Calculated properties

compound  case  method  remark  result
amorphous Al2O3 with 7.2 OH per nm², carrying the product of MoCl5 → MoCl4* + Cl* (with one of the surface's O pulled off it and onto the Mo in the product's settled form, so that the unit has no bond to the surface)  reaction MoOCl4* + H2 → MoHCl4(OH)*, 1.11 nm² cell  r2SCAN+rVV10  one patch of a glass that a learned potential made; the precursor's own reaction is doubtful; the slab has a lower form  Bader charge of the reacting O atom at the transition state -0.98 e; Bader charge of the reacting Mo atom at the transition state 2.17 e
a-HfO2 slab with 6.7 surface OH per nm²  reaction Hf(NMe2)4 → HfC8H24N4(H)* (in which the surface's O-H bond parts, with what it took from the surface in brackets; Hf(NMe2)4 = tetrakis(dimethylamido)hafnium) at a full inhibitor layer of chlorotrimethylsilane (bound by SiMe3Cl + H* → SiC3H9* + HCl; 2.5 per nm²), 1.19 nm² cell  r2SCAN+rVV10  one patch of a glass that a learned potential made  Bader charge of the reacting O atom at the transition state -1.31 e; Bader charge of the reacting H atom at the transition state 0.57 e; Bader charge of the reacting N atom at the transition state -1.22 e
amorphous SiO2 with an areal OH density of 4.1 groups/nm²  reaction O-H* + Si(nPr)(OMe)3 → O-Si(OMe)3* + C3H8 (first ligand exchange), 1.45 nm² cell  r2SCAN+rVV10  one patch of a glass that a learned potential made  Bader charge of the reacting O atom at the transition state -1.57 e; Bader charge of the reacting H atom at the transition state 0.46 e; Bader charge of the reacting Si atom at the transition state 3.25 e; Bader charge of the reacting C atom at the transition state -0.69 e
a-Ta2O5 slab with 4.7 surface OH per nm²  reaction O-H* + MoO2Cl2 → O-MoO2Cl* + HCl at a full inhibitor layer of aniline (bound by aniline + OH* → C6H6N* + H2O; 3.9 per nm²), less one molecule per cell,, 1.27 nm² cell  r2SCAN+rVV10  one patch of a glass that a learned potential made; the slab has a lower form  Bader charge of the reacting O atom at the transition state -1.20 e; Bader charge of the reacting H atom at the transition state 0.48 e; Bader charge of the reacting Mo atom at the transition state 2.55 e; Bader charge of the reacting Cl atom at the transition state -0.50 e